First-principles data

DFT-HSE06 gives Au substituting for Ir in TiIr2Al8 (Immm) (1 in 6) a density of states within about 0.4 eV of the Fermi energy of 0.183 states/eV per atom.
rev-vdW-DF2 predicts that a sheet of CoSbS3 (C2/m) (1 layer) has an electron affinity χ of 5.12 eV.
DFT-PBEsol predicts that a neutral vacant Mg site (site 3 of 3) in ordered MgIn$_{0.8}$Ga$_{0.2}$ (P4/mmm) (40-site supercell) has a density of states within about 0.4 eV of the Fermi energy of 0.391 states/eV per atom.
HISS predicts that the (010) facet of ordered K$_{0.4}$Li$_{0.6}$Br (C2/m) (slab thickness = 6.3 Å) has a VBM depth below vacuum of 7.04 eV.
DFT-r2SCAN gives C6 Hf4 Nb1 Ti1 (P3m1) an a of 3.227 Å and a c lattice constant of 15.80 Å.
LAK gives the (001) facet of trirutile-type MgBi$_2$O$_6$ (slab thickness = 9.8 Å) an electron affinity χ of 6.23 eV.
MACE-MPA-0+D3(BJ) (machine-learned potential) gives Br2 Lu1 S2 Sc1 (Pmm2) a modulus of rigidity (Hill average) of 20.08 GPa, a Young's modulus (Voigt–Reuss–Hill average) of 47.71 GPa and a Hill-averaged Poisson ratio of 0.188.
DFT-r2SCAN predicts that Zr3NiIrPdAl3 (P-6) has a mass per unit volume of 7.742 g cm⁻³, an average nearest-neighbor distance ⟨d$_{NN}$⟩ of 2.638 Å, an a of 7.109 Å, a c lattice constant of 3.489 Å, an average distance from Ir to its 9 nearest neighbors of 2.753 Å and an average distance from Ni to its 9 nearest neighbors of 2.716 Å.
DFT-PBEsol predicts that the (001) facet of Ge2 O6 V1 (C2/c) (slab thickness = 10.4 Å) has a density of states within about 0.2 eV of the Fermi energy of 0.237 states/eV per atom, a degree of spin polarisation around E$_F$ of 99.99 % and a largest local magnetic moment (spin contribution) of 1.197 Bohr magnetons.
HISS predicts that the (010) facet of cobalt phosphoselenide (CoPSe) (Pca2$_1$) (slab thickness = 11.1 Å) (remark: doubtful: it includes the strain energy of another functional's geometry) has a surface formation energy of 0.80 J/m².
DFT-PBEsol predicts that a neutral Yb-on-Pd antisite (site 1 of 3) in Yb3Pd4 (R-3) (28-atom cell, Pd-rich) (remark: doubtful) has a defect formation energy of 3.44 eV.
SG4 predicts that a (110) film of Sc2Au3Ag (about 12 Å thick, with Zn for the outermost Ag) has a density of states within about 0.2 eV of the Fermi energy of 0.493 states/eV per atom.